With RPBE+D3, we obtain for a bismuth atom occupying a selenium lattice site in Sn2S3Se (P2/m) (on 1 of 4 sublattice sites) (remark: doubtful) a net spin moment of the cell of 0.277 μB and a largest spin moment on one atom of 0.068 μB.

Calculations on a bismuth atom occupying a titanium lattice site in HfTiO4 (P21212) (on 1 of 4 sublattice sites) with PBE (remark: doubtful) yield a net spin moment of the cell of 0.161 μB and a largest spin moment on one atom of 0.028 μB.